Task: estimate the TASK result for oxygen vacancy (V_O) in the vicinity of the SiO2/Si(111) interface (a-SiO2 side, 2.5 Å from interface 2, site with 2 Si nearest neighbors) (remark: one site in one model; a metastable level in HSE06; the carrier is trapped on other atoms nearby; its rebonding leaves an atom further out short of a bond; the defect moves or rebonds away from this site; the same calculation in HSE06 missed its lab check).
Answer: (+2/+1) charge transition level above the Si VBM 0.12 eV

Q: What does r2SCAN with semicore states give for an O atom (bonded to 1 Ga and 2 Zn at 1.82 to 2.01 Å) in a-InGaZnO (In:Ga:Zn = 1:4:1) (melt-quench model no. 3, without defects) (remark: such values missed their lab check; a learned potential made the glass)?
A: The ¹⁷O quadrupole coupling constant (C_Q) is -3.28 MHz.

Task: estimate the PBEsol on HSE06 geometries result for a pair made of niobium at the zirconium position and an oxygen vacancy defect in monoclinic ZrO2 (charge -1, spin 1, on the O site with 4 Zr at a mean 2.21 Å, about C1 symmetry, nucleus: Zr with 6 O at 2.01 to 2.32 Å, 3.3 Å from the atom with the most spin).
Answer: integrated spin magnetization in the atom's Voronoi volume 0.014 electrons

Q: What does r2SCAN+rVV10//rev-vdW-DF2 give for Mo(C6H6) adsorbed on Mo(110) already carrying 11.4 O adatoms per square nanometre (lateral cell area: 1.75 nm²) (remark: the same calculation in rev-vdW-DF2 missed its lab check on clean surfaces; the layer rearranges into a higher form than its reference, and a lower one may exist; an adsorbate's ring lies on the surface, and has nearly left its metal; the layer has a lower arrangement that the search missed; the clean surface was searched harder than the layer; the clean surface's cell may differ in width; it binds differently on the clean surface)?
A: The change in adsorption energy relative to the clean surface (positive = weaker binding) is 1.15 eV.

Task: estimate the rev-vdW-DF2//r2SCAN+rVV10 result for the etch step (*Ge)GeF3 + F(g) → *Ge• + GeF4(g) (F• breaking the last Ge-Ge back bond; once the site has reacted with 2 F2) on Ge(111), with one F on each top Ge atom (1.25 nm² cell) (remark: not checked against measurements; an adsorbed atom starts beneath the surface; its electronic state is in doubt).
Answer: overall reaction energy, separated reactants to separated products -3.42 eV, ΔE_rxn (separated reactants → adsorbed products, before desorption) -3.75 eV and product desorption energy 0.33 eV

Task: estimate the harmonic transition-state theory on rev-vdW-DF2 result for dissociation of cyclic CH(SiI)CHCHCHCH* into (Cp)* + SiI* on Co/Si-terminated CoSi2(110) (remark: this method missed its lab check on barriers).
Answer: log10 of the forward rate coefficient in s⁻¹ at 200 °C 6.9, log10 of the forward rate coefficient in s⁻¹ at 300 °C 8.2, log10 of the forward rate coefficient in s⁻¹ at 400 °C 9.1 and log₁₀(k_−1/s⁻¹), reverse step, per site with θ = 1 for each reacting adsorbate, T = 300 °C 4.4

Q: What does rev-vdW-DF2 give for the reaction Al(N(CH3)2)3* → Al(N(CH3)2)2* + N(CH3)2* on Al-terminated RuAl(100) precovered with 1.9 tmm per nm² (1.61 nm² cell, tmm: trimethylenemethane)?
A: The aluminum-nitrogen distance in the activated complex (bond being broken) is 2.94 Å, the modulus of the imaginary harmonic frequency of the transition structure on a rigid slab is 141 cm^-1, the net atomic Bader charges summed over the adsorbate in the transition state is -0.45 e and the ZPE(TS) − ZPE(reactant state) is -0.04 eV.

Q: What does RPBE give for the Si vacancy on Si-terminated C11b WSi2(101) (ideal cut, lowest-energy termination) (remark: the same calculation in r2SCAN missed its lab check on pure metals' adatoms; this ideal face wouldn't be stable in equilibrium)?
A: The migration barrier parallel to [010] is 1.04 eV and the energy barrier to migration at right angles to [010] is 1.37 eV.

Task: estimate the r2SCAN-D4/SMD//B3LYP-D4 result for the wet-etch step in which aqueous NH2O⁻ breaks the SiF-Si bond at a Si(111)-like corner of the H-capped Si10 cage (microsolvated by 3 extra waters, 1 mol/L etchant, associative route) (remark: this method missed its lab check; the change with temperature is unreliable).
Answer: decadic logarithm of the Eyring–Polanyi rate per bond in s⁻¹ at 80 °C with etchant at 1 mol dm⁻³ 4.5

Task: estimate the HSE06 on r2SCAN geometries result for an O atom (bonded to 4 In; 3.90 Å from the defect) at an O vacancy (charge +2; the missing O was bonded to 4 In; nearest metals In at 2.3 Å, In at 2.7 Å, In at 2.7 Å, In at 2.8 Å and In at 3.4 Å) in In-Zn-O in the amorphous phase (In:Zn at. ratio 5:1) (remark: such values missed their lab check; a learned potential made the glass).
Answer: ¹⁷O quadrupole coupling constant (C_Q) -3.13 MHz

Task: estimate the HSE06 result for As on Ga's site in zinc-blende GaP (F-43m) (charge -1, spin 1/2, about C3v symmetry, nucleus: Ga with 4 P at 2.35 to 2.36 Å, 6.97 Å from the atom with the most spin, mean of 3 alike) (remark: the isotropic part lacks core polarization).
Answer: ⁶⁹Ga A-tensor eigenvalue of least magnitude 26.2 MHz, intermediate-magnitude principal value of the ⁶⁹Ga hyperfine tensor 26.2 MHz and gallium-69 hyperfine parameter along the principal axis of strongest coupling 29.5 MHz

Task: estimate the PBEsol ΔSCF on r2SCAN+rVV10 geometries result for a Cl atom (in Cl3Hf; bonded to Hf) of the adsorbed product of the step HfCl4 → HfCl3* + Cl* on W(110), with half a layer of O in threefold hollows (2×1) (coverage 0.88 per nm²) (remark: its lab check passed, but had no case like this; the product may have lower forms).
Answer: Cl 2p3/2 BE (vs. E_F, one-point calibration to experiment) 199.07 eV

Task: estimate the HSE06 result for non-centrosymmetric orthorhombic ZrO2 (Pca2_1) with a cation-site Al fraction of 12.5%, a compensating O-site vacancy fraction of 3.12% and dopant clustering on adjacent sites (stress-free Zr28Al4O62 cell, monodomain, 1 = long axis, 3 = polarization direction with fluorite as the nonpolar reference) (remark: not checked against measurements; uncertain, as one strain is very soft).
Answer: piezoelectric coefficient d33 -5.8 pm/V, piezoelectric coefficient d31 -6.0 pm/V, piezoelectric coefficient d32 -5.5 pm/V, piezoelectric coefficient d15 -4.1 pm/V and piezoelectric coefficient d24 7.3 pm/V

Task: estimate the LAK on r2SCAN geometries result for an O atom (bonded to 2 In and 1 Ga; to 2 In, 1 Ga and 1 Zn without the defect; 2.80 Å from the defect) at interstitial H (charge -1; as a hydroxyl; nearest metals Zn at 2.5 Å, Ga at 2.7 Å, Zn at 2.7 Å, In at 2.9 Å and In at 2.9 Å) in amorphous In-Ga-Zn oxide (In:Ga:Zn = 2:1:3) (remark: such values missed their lab check; a learned potential made the glass; it may ionize in a larger cell; metals trap two of the electrons, and in HSE06 such forms are almost never as stable as charge +1; includes a lasting rearrangement of the glass).
Answer: ¹⁷O quadrupole coupling constant (C_Q) 4.66 MHz

Q: What does HSE06 give for a pair made of a hydrogen interstitial and a hydrogen interstitial in θ-Al2O3 (C2/m, no. 12) (charge +1, spin 1/2, about C1 symmetry, nucleus: O with 4 Al at 1.82 to 2.00 Å, 2.25 Å from the atom with the most spin) (remark: this charge is never the stable one)?
A: The ¹⁷O A-tensor eigenvalue of smallest magnitude is -17.6 MHz, the ¹⁷O HFC principal value A_ii (second largest in magnitude) is -17.7 MHz, the principal component of A(¹⁷O) with the largest absolute value is -33.2 MHz and the core-polarisation term of the isotropic ¹⁷O HFCC is 3.59 MHz.

Q: What does r2SCAN give for I migration by the interstitial mechanism in TiSi2 (Fddd) (at rest I takes a site of Si and pushes that atom out, with a the shortest axis and c the longest, at the highest saddle for diffusion within the (010) plane, I next to 4 Ti and 6 Si, host Si displaced off the lattice sites)?
A: The closest I-Ti contact is 2.50 Å, the closest I-Si contact is 2.59 Å and the d(I–V_Si) with the vacancy at the nearest ideal Si site is 1.25 Å.